Computed values

Compound & Symmetry & System & expt. & Theory & Remark & Result \\
\hline
CaPd9Hg2 & Fmmm & (111) face & - & DFT (r2SCAN) & - & WF 3.93 eV \\
CsGaTe2 & C2/c & (010) face & - & r2SCAN+rVV10 & - & surface energy σ 0.16 J m-2 \\
W2ReAl2 & Cmmm & - & - & DFT (r2SCAN) & - & atomic volume 15.0 Å^3/atom \\
GaTi15O32 & Cm & - & - & r2SCAN+U & the magnetic order is undecided & max. atomic moment 0.62 μ_B; μ_0M_s 0.02 T; energy of the lowest non-ferromagnetic order relative to the ferromagnetic state 0.0 meV per magnetic atom \\
CdSnBr4 & C2/m & - & - & the RPA on parting layers (on PBEsol's orbitals, with r2SCAN+rVV10's spacing and relaxation) & - & exfoliation energy in the random phase approximation 10.3 meV/Å^2 \\
Li3Sc2Ir3 & P4/mmm & - & - & DFT (r2SCAN) & - & E_f -0.56 eV per atom \\
Fe3GaB4 & Pmmm & - & - & DFT (r2SCAN) & - & K_0 207 GPa \\
SrBi2O4 & P4_2/mbc & - & - & r2SCAN+rVV10 & - & atomic volume 21.4 Å^3/atom \\
GaAs2O6 & P63 & - & - & hybrid DFT (HSE06) & - & calculated bandgap energy 4.21 eV \\
MgInAlS4 & P4_122 & (110) face & - & r2SCAN+rVV10 & - & ionization energy 5.96 eV \\
Hf6PtC4Cl3 & C2/m & (001) surface & - & DFT (r2SCAN) & - & WF 3.84 eV \\
Hf2TiNbC4 & P2/m & - & - & DFT (r2SCAN) & - & atomic volume 11.6 Å^3/atom \\
HgAl2S4 & Pc & - & HgAl2S4 (tetragonal, chalcopyrite type, I-4): density 4.11 g/cm³ (X-ray density) & r2SCAN+rVV10 & - & mass density 4.08 g/cm³; E_hull (compound itself excluded from the hull) -12 meV per atom; E_coh 3.92 eV per atom \\
GaAl5O9 & P-3 & - & - & DFT (r2SCAN) & - & mass density 4.44 g/cm³; E_hull (compound itself excluded from the hull) 9 meV per atom; E_coh 6.19 eV per atom \\
OsPPo & P2_1/c & - & - & DFT (r2SCAN) & - & net spin moment 0.00 Bohr magnetons per atom \\
garnet-type Ca3Dy2Ge3O12 & - & (211) face & - & DFT (r2SCAN) & may be polar & surface energy σ 1.73 J m-2 \\
KY2AsTe2 & P-3m1 & - & - & r2SCAN+rVV10 & - & shear elastic modulus 29 GPa; Young modulus 71 GPa \\
GaThSe3 & R-3 & - & - & r2SCAN+D4 & - & net spin moment 0.00 Bohr magnetons per atom \\
Zr3Te4 & P-3m1 & - & - & r2SCAN+rVV10 & - & E_f -0.99 eV per atom \\
Bi23MoAs8Se24 & Cm & - & - & r2SCAN+rVV10 & - & E_f -0.26 eV per atom \\
ordered TlIn0.75Al0.25S2 & Cc & - & - & r2SCAN+rVV10 & - & E_f -0.77 eV per atom \\
Mn2Fe3NiSi2 & P4_2/nnm & - & - & DFT (r2SCAN) & - & K_0 198 GPa \\
La7BiO12 & R-3 & - & - & r2SCAN+rVV10 & - & K_0 123 GPa \\
BiInF6 & R-3 & - & - & r2SCAN+rVV10 & - & net spin moment 0.00 Bohr magnetons per atom \\
NaHf3N4 & R-3m & - & - & DFT (r2SCAN) & - & net spin moment 0.00 Bohr magnetons per atom \\
ordered Sn0.1Si0.9 & P2_1 & (001) face & - & DFT (r2SCAN) & - & surface energy σ 1.31 J m-2 \\
Hf2Hg & I4/mmm & - & - & DFT (r2SCAN) & - & net spin moment 0.00 Bohr magnetons per atom \\
HfNiAs & R3m & compare: structure & - & DFT (LDA) & - & V_0 (LDA) 15.05 Å^3/atom; formation energy in the local density approximation -0.827 eV per atom \\
lithium copper vanadate & Imma & - & - & DFT (r2SCAN) & - & E_f -2.03 eV per atom \\
PaPdGa4Sn & P4/mmm & - & - & DFT (r2SCAN) & - & mass density 8.95 g/cm³; E_hull (compound itself excluded from the hull) 14 meV per atom; E_coh 4.01 eV per atom; electronic DOS g(E_F) 0.52 per eV per atom \\
ordered Hf14.5Ti0.5O16N9 & Cm & - & - & DFT (r2SCAN) & - & E_f -3.02 eV per atom \\
Mg2PdO4 & Imma & - & - & r2SCAN+rVV10 & - & E_f -1.98 eV per atom \\